First-principles data

a free-standing (100) film of 8 cation layers cut from tetragonal (P42/nmc) ZrO2, indexed on a 3.6 × 3.6 × 5.2 Å cell, at +3% biaxial strain, bare | PBEsol on r²SCAN+rVV10 geometries (remark: not checked against measurements) | parent-crystal energy at the film's strain, referenced to the bulk monoclinic P21/c phase at zero strain 137.8 meV per cation
freestanding (011)-oriented HfO2 thin film 8 cation layers thick, cut from the ferroelectric orthorhombic Pca2_1 phase, polar axis c, at +3% biaxial strain, bare, faces named by its polarization as cut | PBEsol on r²SCAN+rVV10 geometries (remark: not checked against measurements) | parent-crystal energy at the film's strain, referenced to the bulk monoclinic P21/c phase at zero strain 124.7 meV per cation
freestanding (001)-oriented Hf0.5Zr0.5O2 thin film 6 cation layers thick, cut from the ferroelectric orthorhombic Pca2_1 phase, polar axis c, Hf and Zr in alternate planes, at -3% biaxial strain, bare, faces named by its polarization as cut | LDA on r²SCAN+rVV10 geometries (remark: not checked against measurements) | parent-crystal energy at the film's strain, referenced to the bulk monoclinic P21/c phase at zero strain 86.9 meV per cation